SmNi3Ge2 in P6/mmm, #191
functional: PBE
remark: 4f moments left out
magnetization M: 0.00 μ_B/atom

CsZnGaTe3 in C222_1, #20
functional: r2SCAN
magnetization M: 0.00 μ_B/atom

LiLuS2 in I4_1/amd, #141
functional: r2SCAN+rVV10
magnetization M: 0.00 μ_B/atom

ScNbAl2 in I4/mmm, #139
functional: r2SCAN
magnetization M: 0.00 μ_B/atom

NbI5 in P-1, #2
functional: r2SCAN+D4
magnetization M: 0.00 μ_B/atom

ScNbPt2Sn2 in I-42d
functional: PBE
magnetization M: 0.00 μ_B/atom

CaCo2Zn3 in P6/mmm
functional: PBE
magnetization M: 0.00 μ_B/atom

La2MgRhO6 in P2_1/c, #14
functional: PBE
magnetization M: 0.10 μ_B/atom

TiNiAl in P63/mmc
functional: r2SCAN
remark: the magnetic order is undecided
magnetization M: 0.00 μ_B/atom

ScTiC2 in R-3m, #166
functional: PBE
magnetization M: 0.00 μ_B/atom

Mg5NiMnO8 in Immm, #71
functional: PBE
magnetization M: 0.33 μ_B/atom

RbCr(CO3)2 in R-3, #148
functional: r2SCAN
remark: the magnetic order is undecided
magnetization M: 0.30 μ_B/atom

Be4Si2O7(OH)2 in Cmc21
functional: r2SCAN+rVV10
magnetization M: 0.00 μ_B/atom

YCF in C2/m
functional: r2SCAN+rVV10
magnetization M: 0.00 μ_B/atom

VTcCl6 in R3, #146
functional: r2SCAN+U
magnetization M: 0.00 μ_B/atom

CoMnSi2N4 in C2, #5
functional: r2SCAN
magnetization M: 0.00 μ_B/atom

K15Pb2 in I4/mmm, #139
functional: r2SCAN
magnetization M: 0.00 μ_B/atom

V5OsGe2 in P-4m2, #115
functional: r2SCAN
magnetization M: 0.00 μ_B/atom

BaBe2P2 in Pnma, #62
functional: PBE
magnetization M: 0.00 μ_B/atom

Cs2NaCrCl6 in Fm-3m
functional: r2SCAN+rVV10
magnetization M: 0.00 μ_B/atom

Mg2Mn2AsBr5 in P-3m1, #164
functional: r2SCAN+U+rVV10
magnetization M: 0.00 μ_B/atom

ZnCl2 in P-31m, #162
functional: r2SCAN
magnetization M: 0.00 μ_B/atom

AgCr2Te3I in Ima2
functional: r2SCAN
magnetization M: 0.86 μ_B/atom

Hg2WO4 in Pc
functional: r2SCAN+U
magnetization M: 0.00 μ_B/atom